Computed values

[rev-vdW-DF2] elementary step COH* + * → OH* + C* on Ru(10-15) (remark: not checked against measurements): energy of reaction with all species adsorbed separately = -0.94 eV
[rev-vdW-DF2] Mo(NH2)I* + H* → Mo(NH2)* + HI* on the Mo/N-terminated β-Mo2N(001) surface (remark: this method puts whole depositions too far uphill; the program warned about an electronic state): energy of reaction with all species adsorbed separately = 2.48 eV